Formula & Symmetry & Case & Functional & Result \\
\hline
W2MoN3 & Amm2 & neutral W vacancy (site 2 of 2), 30-atom cell & DFT-r2SCAN & mean radial displacement of the defect's first coordination shell (positive outward) 0.069 Å; greatest distance moved by any host atom 0.108 Å \\
Mg$_6$SnAs & Amm2, #38 & neutral Mg vacancy (next to 10 Mg and 2 Sn), supercell size: 32 atoms & DFT-PBEsol & mean radial displacement of the defect's first coordination shell (positive outward) -0.144 Å; greatest distance moved by any host atom 0.942 Å \\
ScSb$_3$Se$_4$Te$_2$ & Cm, #8 & neutral Sb vacancy (site 2 of 3), supercell size: 30 atoms & r2SCAN+D3(BJ) & mean radial displacement of the defect's first coordination shell (positive outward) -0.073 Å; greatest distance moved by any host atom 0.192 Å \\
Mg$_2$SiO$_4$ (dimagnesium silicate) & Fd$\bar{3}$m, #227 & neutral Si vacancy, supercell size: 56 atoms & DFT-PBE & mean radial displacement of the defect's first coordination shell (positive outward) 0.341 Å; greatest distance moved by any host atom 0.341 Å \\
m-hafnium(IV) oxide & - & neutral O vacancy (4-fold site), supercell size: 24 atoms & DFT-PBEsol & mean radial displacement of the defect's first coordination shell (positive outward) -0.005 Å; greatest distance moved by any host atom 0.048 Å \\
Hf3TiN4 & Pmm2 & neutral N vacancy (next to 5 Hf and 1 Ti), 32-atom cell & DFT-PBE & mean radial displacement of the defect's first coordination shell (positive outward) 0.037 Å; greatest distance moved by any host atom 0.081 Å \\
Hf$_5$ZrC$_6$ & C2/m, #12 & neutral Hf vacancy (site 1 of 3), supercell size: 24 atoms & DFT-PBEsol & mean radial displacement of the defect's first coordination shell (positive outward) 0.092 Å; greatest distance moved by any host atom 0.098 Å \\
Ni$_6$GeSi & P4/mmm, #123 & neutral Ge vacancy, supercell size: 32 atoms & DFT-PBE & mean radial displacement of the defect's first coordination shell (positive outward) -0.017 Å; greatest distance moved by any host atom 0.058 Å \\
RbSbF$_6$ (rubidium hexafluoroantimonate) & R$\bar{3}$, #148 & neutral F vacancy, supercell size: 24 atoms & DFT-PBEsol & mean radial displacement of the defect's first coordination shell (positive outward) -0.074 Å \\
Ge$_2$Si$_9$C & P3m1, #156 & neutral antisite Si on the Ge sublattice (site 2 of 2), supercell size: 48 atoms & DFT-PBEsol & mean radial displacement of the defect's first coordination shell (positive outward) -0.038 Å; greatest distance moved by any host atom 0.068 Å \\
NiFe & R$\bar{3}$m, #166 & neutral antisite Fe on the Ni sublattice, supercell size: 32 atoms & DFT-PBEsol & mean radial displacement of the defect's first coordination shell (positive outward) 0.009 Å; greatest distance moved by any host atom 0.020 Å \\
Ni$_3$Zn$_2$Al & P4/mmm, #123 & neutral Ni vacancy (14-fold site), supercell size: 24 atoms & DFT-PBE & mean radial displacement of the defect's first coordination shell (positive outward) -0.028 Å; greatest distance moved by any host atom 0.061 Å \\